* thermal Mo ALD on Mo(110) from cyclopentadienylmolybdenum dicarbonyl nitrosyl followed by N₂H₄, doses: 10 Pa for 2 s then 100 Pa for 10 s, with 5 s purges: a mean-field microkinetic model on RPBE//rev-vdW-DF2 (worse than guessing on published processes) (remark: this model missed its lab check; the model has no sink for the precursor's carbon, so any that stays limits growth; saturation is unsure, as dense layers rebuild the surface; no growth of Mo, with solid C favoured; that may be false, as this functional puts deposition too far uphill; not yet steady) net growth per cycle (GPC) of Mo at 400 °C 0.00 atoms/nm²